DFT results

crystal  system  theory  remark  result
Ba0.5Pb0.5Hf0.5Ti0.5O3/SrSnO3 on K0.5Na0.5NbO3(001)  -  a dielectric-dependent hybrid + SOC  this method failed a lab check: barrier for electrons  conduction band offset E_c(second layer) − E_c(first layer) -0.409 eV
I4/mmm NbGa3(001) on C2/m As2Te3(001)  -  r²SCAN+rVV10  -  minimum interfacial distance 2.54 Å; interfacial dipole energy 0.19 eV
junction between β-Ga2O3 and β-Al0.5In0.25Ga1.25O3, coherently strained to (−201)-oriented β-Ga2O3  -  a dielectric-dependent hybrid + SOC  this method failed a lab check: barrier for holes  valence band offset E_v(first layer) − E_v(second layer) -0.148 eV
TiPt8 on Ge(001)  -  r²SCAN with HSE06 band edges  this method failed its lab check  n-SBH 0.55 eV; p-SBH 0.10 eV
a-Al0.6Ta0.4O1.9/monolayer MoS2 gate stack  -  DFT (r2SCAN)  a learned potential made the glass; this method failed its lab check  insulator mass density ρ 4.990 g/cm^3; ε_inf (insulator) 3.123
type-B CoSi2 contact on Si(111), CoSi2(111)∥Si(111), with Al dopant atoms on interfacial Si sites  1.95×10¹⁴ per cm²  hybrid DFT (HSE06)  an idealized interface; the same calculation in r2SCAN failed its lab check  electron Schottky barrier height shift, doped minus undoped 0.02 eV
monoclinic AlGa3N4 (010) [wurtzite (11-20)]/tetragonal TlSe (110) junction  -  r²SCAN+rVV10  -  interface separation energy 0.41 J m⁻²; minimum interfacial distance 2.59 Å; interfacial dipole energy 0.66 eV
face-centered cubic Au (110)/hexagonal PdTe (10-10) junction  -  r²SCAN+rVV10  -  interface separation energy 1.53 J m⁻²; minimum interfacial distance 2.83 Å; contact potential V_c 0.11 eV
junction between In0.625Al0.375As0.375P0.625 and In0.75Al0.125Ga0.125As, coherently strained to (001)-oriented In0.875Al0.125P  -  HSE06 + SOC  -  conduction band offset E_c(second layer) − E_c(first layer) -0.604 eV; valence band offset E_v(first layer) − E_v(second layer) -0.483 eV; calculated energy gap of the first layer 1.744 eV; calculated energy gap of the second layer 0.657 eV
TiSi deposited on AlAs (001)  -  r²SCAN with HSE06 band edges  this method failed a lab check: a barrier's change between two contacts on one III–V crystal; this method failed a lab check: a barrier's change between two nitrides or other such compounds on Si or Ge  n-SBH 0.52 eV; p-SBH 1.47 eV
interstitial bromine impurity at the film-substrate interface of Si0.5Ge0.5 on Si(110)  0.6×10¹⁴ per cm²  DFT (r2SCAN)  another sort of site lies lower; the alloy is an ordered stand-in  energy change on moving the impurity from bulk silicon to the interface -0.24 eV; segregation energy E_seg from the Si0.5Ge0.5 interior 0.03 eV
film of tetragonal MnF2 (100) on tetragonal InGaP2 (100) [zincblende (110)]  -  r²SCAN+rVV10 with HSE06 band edges  -  valence band offset E_v(film) − E_v(substrate) -1.06 eV; conduction band offset E_c(film) − E_c(substrate) 1.98 eV
junction between β-Al0.75In0.25GaO3 and β-(Al0.25Ga0.75)2O3, coherently strained to (001)-oriented β-Ga2O3  -  a dielectric-dependent hybrid + SOC  this method failed a lab check: barrier for holes  valence band offset E_v(first layer) − E_v(second layer) -0.054 eV
Bi2Te2S/PdS2 bilayer  -  r²SCAN+rVV10  -  areal binding energy 15.24 meV/Å²; vdW gap width 3.315 Å; interface dipole potential step -0.029 eV
P-4m2 AlInAs2(112) [zincblende (110)] on I-42d CdSnP2(110), fit 2  -  hybrid DFT (HSE06)  not checked against measurements  valence band offset E_v(film) − E_v(substrate) 0.19 eV; conduction band offset E_c(film) − E_c(substrate) 0.40 eV
cubic BaF2 (111)/body-centered cubic Nb (110) junction  -  r²SCAN+rVV10  this method missed its lab check  out-of-plane static dielectric constant of the film 7.40